Mn5Ge4O18 in P-421m was studied in HSE06 hybrid DFT, where its computed least direct gap equals 1.89 eV.

LiMgCd3Zn3InS9 in Pm was studied in HSE06 hybrid DFT, where its computed least direct gap equals 2.58 eV and its computed band gap with spin-orbit coupling equals 2.57 eV.